According to DFT (PBEsol), cubic Mg4Sc3Ag [Im-3m] has a theoretical band gap of 0.0 eV.
At the B3LYP level, CuAgSiSe3 [P21] shows a theoretical band gap of 1.7 eV.
At the HSEsol level, orthorhombic TiMoN [Imma] shows a theoretical band gap of 0.0 eV.
According to DFT-LDA, trigonal Mg3Mn3Se4Te2 [P3m1] (remark: not the ground state) has a theoretical band gap of 0.2 eV.
At the r2SCAN meta-GGA level, CuSnSeS2 [C2/m] shows a theoretical band gap of 0.0 eV.
According to optB88-vdW, rhombohedral InAl3AsSb3 [R3m] (lattice fixed to that of GaAl3AsSb3) has a theoretical band gap of 0.0 eV.
At the HSE06 hybrid DFT level, cubic NbRhGe [F-43m] shows a theoretical band gap of 1.4 eV.
According to HSE06 hybrid DFT, orthorhombic HfTi3N4 [Pmmm] has a theoretical band gap of 0.0 eV.
According to sX-LDA, monoclinic Sr5S4Se [C2/m] has a theoretical band gap of 2.7 eV.
According to HSE06 hybrid DFT, MgNi2Ga [P4/mmm] has a theoretical band gap of 0.0 eV.
According to HISS, α′-CoFe ((110) biaxial strain, ε = +1.2%) has a theoretical band gap of 0.0 eV. When unstrained CoFe (phase not stated) is measured, the band gap is 0 eV (metallic, no gap).
According to HSE06 hybrid DFT, rhombohedral AlV3O6 [R3] (remark: not the ground state; doubtful) has a theoretical band gap of 1.9 eV.
At the HSE06 hybrid DFT level, orthorhombic Cd4MgTe5 [Imm2] shows a theoretical band gap of 1.8 eV.
According to HISS, tetragonal Cd2SSe [I41/amd] has a theoretical band gap of 1.0 eV.
According to DD-RSH-CAM, monoclinic NaTaOCl4 [C2] (-2.4% equibiaxial strain in (100), other strain components zero) has a theoretical band gap of 5.1 eV.
According to HSE06 hybrid DFT, monoclinic RuAsSe [P21/c] has a theoretical band gap of 1.3 eV.
According to HSEsol, Si5C [P-6m2] (-3% uniaxial strain along [1-100], other dimensions held) has a theoretical band gap of 0.0 eV.
According to HSE06 hybrid DFT, rhombohedral CsInO2 [R-3m] (lattice fixed to that of RbInO2) has a theoretical band gap of 4.0 eV.
According to HSE12+SOC, rhombohedral Hf2TaNb3N6 [R32] has a theoretical band gap of 0.0 eV.
According to SCAN, trigonal Mg2CdP2 [P3m1] has a theoretical band gap of 1.2 eV.
According to DD-r2SCANH, SbNO [Cc] has a theoretical band gap of 3.7 eV.
According to WC, trigonal Co2AlGe2 [P-3m1] (+2% equibiaxial strain in (0001), other strain components zero) has a theoretical band gap of 0.0 eV.
At the HSE06 hybrid DFT level, K4CdAsP [R3m] shows a theoretical band gap of 1.4 eV.
At the r2SCAN meta-GGA level, Rb2TlPO4 [Imm2] (on the lattice of K2TlPO4) shows a theoretical band gap of 4.3 eV.